HSE06 on r2SCAN geometries predicts that an In atom (bonded to 5 O; 2.48 Å from the defect) at an O vacancy holding one H (charge +1; as H on metal; the missing O was bonded to 1 In and 2 Ga; nearest metals Ga at 1.8 Å, Ga at 2.0 Å, In at 2.5 Å, In at 3.2 Å and Zn at 3.2 Å) in a-InGaZnO₄ model prepared by cooling at 270 K/ps (remark: such values missed their lab check, which had only other elements; a learned potential made the glass; includes a lasting rearrangement of the glass) has a ¹¹⁵In NQCC (C_Q) of -340 MHz.